Compound, Symmetry, System, Functional, Remark, Calculated band gap [eV], measured
trigonal Zr6Ge2N, "P-31m, No. 162", -1% (11-20) biaxial strain, HSE06, -, 0.00, -
orthorhombic perovskite NbKO3, -, [001]–[100] shear strain: +3%, mBJ, "doubtful: the cells may differ in a second way, such as a distortion that only some of them made, so their differences needn't come from the stated change", 3.08, -
Cs2CeCl6, Fm-3m, -, HSE06, -, 3.53, -
orthorhombic CN, "Pnnm, No. 58", pressure: 8 GPa, HSE06, "doubtful: the k-points may have missed a band edge, or a crossing of bands", 5.47, -
rhombohedral InSbF6, "R-3, No. 148", -, DSH, -, 6.36, -
tetragonal SnCs2F2I4, "I4/mmm, No. 139", -, HSE06, -, 2.37, -
SrTa2O6, P4/mmm, +1% biaxial strain in the (001) plane, r2SCAN, -, 2.58, unstrained SrTa2O6 (phase not stated): band gap 4.4 eV (powder)
alpha-SnSe, Pnma, +4.5% shear strain between [100] and [001], HSE06, -, 1.06, "unstrained SnSe (B29, Pnma): band gap 0.88 eV"
monoclinic AsS, "C2/c, No. 15", -, HSE06+D3(BJ), -, 2.38, "AsS (realgar, P21/c): band gap 2.5 eV"
tetragonal AlPdLa2, "P4/mmm, No. 123", -, PBEsol+SOC, -, 0.00, -
orthorhombic PtMg2Ca, "Cmcm, No. 63", -, HSE12s, -, 0.00, -
trigonal MoTiS2Se2, "P3m1, No. 156", [11-20] axis strained uniaxially by +3%, r²SCAN+rVV10, -, 0.00, -
triclinic As2S3, "P-1, No. 2", +1% (001) biaxial strain, PBE0, -, 3.55, "unstrained As2S3 (amorphous): optical gap 2.36 eV (298 K, Tauc gap)"
tetragonal CdBa2H6, "I4/mmm, No. 139", -, LDA, -, 0.94, -
La2NiS4, Fmmm, -, r²SCAN+rVV10, -, 0.47, -
RhCoRu2Ni2, Cm, at 16 GPa, HSE06, doubtful: the cell isn't fully relaxed, 0.00, -
trigonal GaCo3Fe2, "P-3m1, No. 164", -, TM, -, 0.00, -
monoclinic InNaAs, "C2/m, No. 12", -, PBEsol, -, 0.00, -
36H-SiC, "P3m1, No. 156", [0001] axis strained uniaxially by +4.5%, HSE06, -, 2.55, "unstrained SiC (6H, P63mc): band gap 2.9 eV"
trigonal NbGe2O6, "P-31m, No. 162", -, TPSS, "doubtful: a missing or small moment may come from starting with too little spin, or none", 0.00, -
Li2MnCl4, I-42m, spins parallel, revM06, -, 7.43, -
orthorhombic Al2Ga2AsSb3, "Fmm2, No. 42", -, HSE06, -, 0.96, -
rhombohedral Sc2SiSe, "R-3m, No. 166", in the Sc2SiS lattice, r2SCAN, -, 0.00, -
rhombohedral SnZnSe, "R3m, No. 160", -, HSE06, -, 0.00, -
monoclinic CrNa3H6, "C2/m, No. 12", -1.5% (001) biaxial strain, TM, -, 1.24, -
orthorhombic CoZrGe, "Pnma, No. 62", "uniaxially strained by +2% along [010], zero transverse strain", HSE06, -, 0.00, -
orthorhombic Pt3Pd3Nb2, "Pmmm, No. 47", -, HSE06, -, 0.00, -
cubic Co7Fe, "Fm-3m, No. 225", -, PBEsol+SOC, -, 0.00, -
Fe2CoMn3, P2/m, "-1.5% biaxial strain in the (010) plane, other dimensions held", optB86b-vdW, -, 0.00, -
MoAu, Pm-3m, -, LDA, -, 0.00, -
triclinic CH3N3O2Se, "P-1, No. 2", +1.6% (010) biaxial strain, HSE06+D3, -, 5.17, -
monoclinic Nb3TaGa4O16, "C2, No. 5", [001] axis strained uniaxially by -3.6%, HSE06, -, 4.86, -